DFT results

Q: What does r²SCAN give for U₂PS [#166]?
A: The volume per atom is 22 Å^3/atom.

Q: What does r²SCAN give for CrIr₅ [#65]?
A: The volume per atom is 14 Å^3/atom.

Q: What does r²SCAN give for Zr₅Ru₆Ga [#71]?
A: The volume per atom is 17 Å^3/atom.

Q: What does r²SCAN give for La₅Sn₃S [#193]?
A: The volume per atom is 32 Å^3/atom.

Q: What does r²SCAN give for Sr₃MgZn₃ [#63]?
A: The volume per atom is 30 Å^3/atom.

Task: estimate the r²SCAN+U result for ZnFeAs₂O₇ [#14].
Answer: volume per atom 12 Å^3/atom

Task: estimate the r²SCAN+U result for SrUTaO₆ [#163].
Answer: volume per atom 16 Å^3/atom

Task: estimate the r²SCAN result for Cu₂Se₃ [#43].
Answer: volume per atom 21 Å^3/atom